## Sc4W3S (Cmmm)
r2SCAN results
average DOS within approximately ±0.2 eV of the Fermi level: 0.684 states/eV per atom

## Ti2Fe7 (Fmmm)
PBEsol results
remark: doubtful
average DOS within approximately ±0.2 eV of the Fermi level: 1.070 states/eV per atom

## Ir₅Sn₂ (P4/mmm, tetragonal)
optB86b-vdW results
average DOS within approximately ±0.2 eV of the Fermi level: 1.060 states/eV per atom

## InNSr (P4/nmm, tetragonal)
revTPSS results
average DOS within approximately ±0.2 eV of the Fermi level: 0.171 states/eV per atom

## MoAgCl6 (R-3)
PBEsol results
average DOS within approximately ±0.2 eV of the Fermi level: 0.558 states/eV per atom
degree of spin polarisation around EF: 96.95 %
G_Hill: 11.34 GPa
Hill Young's modulus EH: 29.47 GPa
c11: 38.01 GPa
c12: 15.10 GPa

## MoPt₅ (P-62m, hexagonal)
PBEsol+SOC results
average DOS within approximately ±0.2 eV of the Fermi level: 1.119 states/eV per atom

## AlCaPt₂Sn (P4/nmm, tetragonal), under uniaxial strain of +2% in the [110] direction, other dimensions fixed
r2SCAN results
average DOS within approximately ±0.2 eV of the Fermi level: 0.533 states/eV per atom
strain energy: 2.337 meV per atom
stress along the uniaxial loading direction (positive for tension): 1.920 GPa

## Al₃Hf₃PdRh₂ (P-62m, hexagonal)
MS-B86bl results
average DOS within approximately ±0.2 eV of the Fermi level: 0.454 states/eV per atom

## CrSi₆V₂ (C222, orthorhombic), (100) biaxial strain, ε = +3%
r2SCAN results
average DOS within approximately ±0.2 eV of the Fermi level: 0.597 states/eV per atom
mean in-plane stress (negative in compression): 12.81 GPa

## AuCu₃Sr₄ (Pmm2, orthorhombic)
vdW-DF-cx results
average DOS within approximately ±0.2 eV of the Fermi level: 0.526 states/eV per atom

## Ta5Cr2 (C2/m)
PBEsol results
average DOS within approximately ±0.2 eV of the Fermi level: 0.975 states/eV per atom
G_Hill: 64.02 GPa
Hill Young's modulus EH: 175.1 GPa
isotropic Poisson ratio (VRH): 0.367
isotropic aggregate VP: 4.496 km s⁻¹
transverse acoustic velocity vT in polycrystalline form: 2.058 km s⁻¹

## AuCu₃ (I4/mmm, tetragonal), under uniaxial strain of +4.5% in the [001] direction, other dimensions fixed
r2SCAN results
average DOS within approximately ±0.2 eV of the Fermi level: 0.276 states/eV per atom
mean Fermi velocity ⟨vF⟩: 10.86 10⁵ m/s
stress along the uniaxial loading direction (positive for tension): 7.802 GPa

## NbPt3 (Pm-3m), +0.75% uniaxial strain along [001]
PBEsol results
average DOS within approximately ±0.2 eV of the Fermi level: 1.344 states/eV per atom
mean Fermi velocity ⟨vF⟩: 2.541 10⁵ m/s
strain energy: 0.556 meV per atom
stress along the uniaxial loading direction (positive for tension): 1.643 GPa

## CInW₂ (P6₃/mmc, hexagonal)
MS-PBEl results
average DOS within approximately ±0.2 eV of the Fermi level: 0.636 states/eV per atom

## C₂Si₃ (Imma, orthorhombic), at 4.5 GPa
LAK results
remark: doubtful
average DOS within approximately ±0.2 eV of the Fermi level: 0.154 states/eV per atom

## ruthenium(III) iodide (RuI₃) (P6₃/mcm, hexagonal)
vdW-DF-C09 results
average DOS within approximately ±0.2 eV of the Fermi level: 0.941 states/eV per atom